compound & space group & system & theory & remark & result \\
\hline
Al$_5$N$_3$O$_3$ & Pmm2, #25 & - & vdW-DF-cx & - & atomic volume 11.4 Å³ per atom \\
Nb$_4$RuAlN$_2$ & P$\bar{6}$m2, #187 & - & DFT (PBEsol) & - & elastic tensor component C$_{33}$ 374.1 GPa; elastic tensor component C$_{44}$ 97.04 GPa; Poisson's ratio (Voigt–Reuss–Hill average) 0.293; longitudinal acoustic velocity (polycrystalline average) 6.776 km s⁻¹; transverse elastic wave velocity in the polycrystal 3.668 km s⁻¹; Debye temperature derived from elastic moduli 508.8 K \\
Pd$_2$AuZn$_3$ & P4/mmm, #123 & at 5 GPa & DFT (PBEsol) & - & atomic volume 13.9 Å³ per atom \\
LaMnAs & P4/nmm, #129 & - & BEEF-vdW & - & total magnetic moment per atom 0.42 μB per atom \\
In2Ga2AlP5 & R3m & - & DFT (PBEsol) & - & elastic tensor component C$_{13}$ 41.18 GPa; elastic tensor component C$_{33}$ 151.8 GPa; elastic tensor component C$_{44}$ 35.92 GPa; Poisson's ratio (Voigt–Reuss–Hill average) 0.273; Vickers hardness predicted by an empirical model 6.172 GPa; longitudinal acoustic velocity (polycrystalline average) 5.636 km s⁻¹ \\
TiMo$_3$Si$_2$C$_6$ & P3m1, #156 & uniaxial strain ∥ [0001]: +0.75% & MACE-MPA-0 (machine-learned potential) & without LO-TO splitting & highest-frequency Γ mode without LO–TO splitting 651 cm^-1 \\
BeGaAlSe$_4$ & I$\bar{4}$, #82 & (001) plane strained biaxially by +1.6%, remaining dimensions unchanged & HSE06 hybrid DFT & - & average distance from each atom to its closest neighbor 2.307 Å; smallest first-neighbour distance of aluminum 2.421 Å; longest Al–neighbour distance in the first coordination sphere 2.421 Å \\
Zn$_2$SSe & P$\bar{4}$m2, #115 & - & HLE17 & - & calculated bandgap energy 2.64 eV \\
Mn$_4$Co$_4$BiSb$_3$ & P$\bar{4}$3m, #215 & in the unit cell of Mn$_4$Rh$_4$BiSb$_3$ & TM & doubtful & total magnetic moment per atom 1.03 μB per atom \\
Ba$_2$Pt$_2$Zn & R$\bar{3}$m, #166 & - & DFT (PBEsol) & - & minimum optical phonon frequency ω$_{min}$ at the Γ point (imaginary modes negative) 48.52 cm^-1 \\
MgHg$_4$SeTe$_4$ & R3m, #160 & - & PET-OMAD-S (machine-learned potential) & - & bulk modulus K 41 GPa \\
Ga$_3$BN$_2$P$_2$ & P$\bar{4}$m2, #115 & - & sX-LDA & - & calculated bandgap energy 0.59 eV \\
KLiSe & P$\bar{6}$m2, #187 & - & r2SCAN meta-GGA & doubtful & directionally averaged hole effective mass (harmonic mean) 1.002 mₑ \\
Zn$_3$CdS$_4$ & P$\bar{4}$3m, #215 & - & DFT (PBEsol) & - & lattice thermal conductivity (κ$_{xx}$ + κ$_{yy}$ + κ$_{zz}$)/3 at room temperature 16.31 W/m·K; lattice thermal conductivity (κ$_{xx}$ + κ$_{yy}$ + κ$_{zz}$)/3 at room temperature with one isotope per element 17.39 W/m·K \\
Cs$_2$CaCd$_2$Te$_4$ & C2/m, #12 & - & DFT (PBEsol) & doubtful & conduction-band effective mass 0.40 mₑ \\
AlSiP & P3m1 & -1.5% biaxial strain in the (0001) plane & PBEsol+D3(BJ) & - & calculated bandgap energy 0.68 eV \\
Be$_2$HgZnTe$_4$ & P3m1, #156 & - & HSE06 hybrid DFT & - & atomic volume 27.0 Å³ per atom \\
CaCu$_2$AgZn$_2$ & P$\bar{3}$m1, #164 & - & r2SCAN meta-GGA & - & ΔH$_f$ -0.12 eV atom⁻¹ \\
Ga$_3$Al$_2$As$_4$Sb & R3m, #160 & - & r2SCAN meta-GGA & - & calculated bandgap energy 0.36 eV \\
PdB & I4/mmm, #139 & - & HSE06 hybrid DFT & - & calculated bandgap energy 0.00 eV \\
As$_2$SSe$_2$ & C2/m, #12 & - & rVV10 & - & ΔH$_f$ -0.15 eV atom⁻¹ \\
Sb3AlN3P & P3m1 & - & HSE12 & - & calculated bandgap energy 0.00 eV \\
Hg3As2BrCl & P1 & - & r²SCAN+D3(BJ)-ATM+SOC & - & ΔH$_f$ -0.38 eV atom⁻¹ \\
Rb$_2$ZrF$_4$Cl$_2$ & C2/m, #12 & in the unit cell of Rb$_2$TiF$_4$Cl$_2$ & DFT (PBEsol) & - & static ε$_r$ 7.0 \\